DFT results

Calculations on a neutral copper vacancy (V_Cu) in γ-copper(I) iodide (32-atom simulation cell, Cu-rich chemical potentials) with DFT (LDA) yield a formation energy of -0.82 eV.

With DFT (LDA), we obtain for a neutral silicon vacancy (V_Si) (next to 4 Co and 6 Si) in PdCo3Si8 [Cmmm] (24-atom supercell, elemental reference states) a formation energy of 2.75 eV.

Calculations on a neutral gallium vacancy (V_Ga) (site 2 of 4) in ordered GaAs0.75P0.25 [Cm] (32-atom supercell, elemental reference states) with MACE-MPA-0 (machine-learned potential) yield a formation energy of 2.79 eV.

Calculations on a neutral selenium vacancy (V_Se) in a sheet of tungsten diselenide (WSe2) (36-atom simulation cell, W-rich chemical potentials) with DFT-PBEsol yield a formation energy of 1.94 eV.

With MACE-MPA-0 (machine-learned potential), we obtain for a neutral calcium antisite on the magnesium site (Ca_Mg) in CaMgO4 [P2_1/c] (24-atom supercell, elemental reference states) a formation energy of -0.55 eV.

With r2SCAN+D3(BJ)-ATM, we obtain for a neutral nitrogen vacancy (V_N) (next to 2 Ta) in ordered Ta0.75Nb0.25NO [Cm] (36-atom supercell, elemental reference states) (remark: doubtful: it includes the strain energy of another functional's geometry) a formation energy of 3.99 eV.

With DFT-PBE, we obtain for a neutral copper interstitial defect (Cu_i) in β-lithium orthovanadate (32-atom supercell, elemental reference states) (remark: doubtful: it includes the strain energy of another functional's geometry) a formation energy of 3.47 eV.

With DFT-PBEsol, we obtain for a neutral nitrogen vacancy (V_N) in In2NP [P3m1] (36-atom supercell, elemental reference states) a formation energy of 0.50 eV.

With DFT-PBE, we obtain for a neutral nickel antisite on the silicon site (Ni_Si) (4-fold site) in CoNiSi4 [R-3m] (24-atom supercell, elemental reference states) (remark: doubtful: it includes the strain energy of another functional's geometry) a formation energy of 0.79 eV.

With DFT-PBE, we obtain for a neutral antimony antisite on the bismuth site (Sb_Bi) in Y4Bi3Sb [Pm-3m] (32-atom supercell, elemental reference states) a formation energy of -0.52 eV.

With DFT-PBE, we obtain for a neutral Ti vacancy in TiO2-II [Pbcn] (24-atom cell, O-rich) a formation energy of 5.67 eV.

With PET-OMat-S (machine-learned potential), we obtain for a neutral sulfur vacancy (V_S) (site 1 of 3) in ordered ZnS0.5Se0.5 [P3m1] (48-atom supercell, elemental reference states) a formation energy of 3.65 eV.

Calculations on a neutral aluminum antisite on the indium site (Al_In) (site 1 of 4) in In4Al2PSb5 [P3m1] (36-atom supercell, elemental reference states) with DFT-PBEsol yield a formation energy of -0.33 eV.

With MACE-MPA-0 (machine-learned potential), we obtain for a neutral aluminum vacancy (V_Al) (site 1 of 2) in BaPbAl4Te8 [P422] (28-atom supercell, elemental reference states) a formation energy of 2.81 eV.

Calculations on a neutral oxygen vacancy (V_O) (next to 2 Hf and 1 Zr) in ordered Hf0.5Zr0.5O2 [Cmmm] (24-atom supercell, elemental reference states) with DFT-PBE yield a formation energy of 6.80 eV.

Calculations on a neutral sulfur vacancy (V_S) (next to 3 Mo) in TaMoS2Se2 [P3m1] (24-atom supercell, elemental reference states) with PBE+D3(BJ) yield a formation energy of 3.65 eV.

Calculations on the neutral gallium self-interstitial (Ga_i) in Ga3AsSb2 [P3m1] (24-atom supercell, elemental reference states) with DFT-PBEsol yield a formation energy of 1.55 eV.

With DFT-r2SCAN, we obtain for a neutral niobium vacancy (V_Nb) in HfNbC2 [P4/mmm] (32-atom supercell, elemental reference states) a formation energy of 5.97 eV.

Calculations on a neutral silicon vacancy (V_Si) (next to 4 Si) in ordered Sn0.25Si0.75 [Pmn2_1] (32-atom simulation cell, Sn-rich chemical potentials) with MACE-MPA-0 (machine-learned potential) yield a formation energy of 1.27 eV.

Calculations on a neutral boron vacancy (V_B) in hexagonal rhodium monoboride (32-atom simulation cell, B-rich chemical potentials) with DFT-PBEsol yield a formation energy of 0.76 eV.

With DFT-r2SCAN, we obtain for a neutral tungsten vacancy (V_W) in MoW2N3 [R32] (24-atom supercell, elemental reference states) a formation energy of -2.39 eV.

Calculations on a neutral fluorine interstitial defect (F_i) in Ga5AlP3As3 [Pm] (24-atom supercell, elemental reference states) with DFT-PBEsol yield a formation energy of -2.04 eV.

Calculations on a neutral zirconium vacancy (V_Zr) in zirconium trichloride (ZrCl3) [P6_3/mcm] (24-atom simulation cell, Cl-rich chemical potentials) with r2SCAN+D3(BJ) yield a formation energy of -6.91 eV.

Calculations on a neutral Se vacancy (site 3 of 4) in NbW3S4Se4 [P3m1] (36-atom cell, from the pure elements) with DFT-PBE (remark: doubtful: it includes the strain energy of another functional's geometry) yield a formation energy of 2.65 eV.

Calculations on a neutral Al vacancy (site 2 of 2) in GaAl2N3 [P3m1] (24-atom cell, from the pure elements) with DFT-PBE (remark: doubtful: it includes the strain energy of another functional's geometry) yield a formation energy of 8.82 eV.

With DFT (LDA), we obtain for a neutral selenium vacancy (V_Se) (site 1 of 2) in Zn3S2Se [P3m1] (36-atom supercell, elemental reference states) a formation energy of 3.34 eV.

With DFT-PBEsol, we obtain for a neutral oxygen vacancy (V_O) (site 2 of 2) in manganese chromite (MnCr2O4) [I4_1md] (28-atom supercell, elemental reference states) a formation energy of 4.77 eV.

Calculations on a neutral oxygen interstitial defect (O_i) in CdZn2S2Se [P3m1] (24-atom supercell, elemental reference states) with DFT-r2SCAN (remark: doubtful: it includes the strain energy of another functional's geometry) yield a formation energy of -0.12 eV.

Calculations on a neutral zinc vacancy (V_Zn) in zinc thioaluminate (ZnAl2S4) [Fd-3m] (28-atom supercell, elemental reference states) with MACE-MPA-0 (machine-learned potential) yield a formation energy of 3.24 eV.

With LAK, we obtain for a neutral tellurium antisite on the selenium site (Te_Se) in ordered Hg0.5Zn0.5Se0.5Te0.5 [R3m] (28-atom supercell, elemental reference states) (remark: doubtful: it includes the strain energy of another functional's geometry) a formation energy of 0.63 eV.

With PET-MAD-S 1.6 (machine-learned potential), we obtain for a neutral Li interstitial in CdMg4SeTe4 [R-3m] (30-atom cell, from the pure elements) a formation energy of -0.74 eV.

Calculations on a neutral W-on-Mo antisite (next to 6 Se) in WMoS2Se2 [P3m1] (36-atom cell, from the pure elements) with PBE+D3(BJ) yield a formation energy of 0.36 eV.